* Hf5Sn2 [Cmcm, no. 63]: r2SCAN Wulff shape elongation 1.01, degree of flatness of the equilibrium particle shape 1.34, area-weighted mean surface energy from the Wulff construction 1.447 J/m², ΔE_f (5 nm particle) -0.018 eV/atom, equilibrium morphology sphericity 0.89
* NaV3O8 [P21/m]: r2SCAN volume per atom 12.4 A^3/atom